DFT (r2SCAN) run on Mn3Ta2V in P63/mmc, no. 194 finished: total DOS at the Fermi energy calculated with SOC = 0.87 per eV per atom, cohesive energy with SOC = 5.04 eV atom⁻¹
DFT (r2SCAN) run on AlIrMg in P-62m, no. 189 finished: heat of formation = -0.61 eV atom⁻¹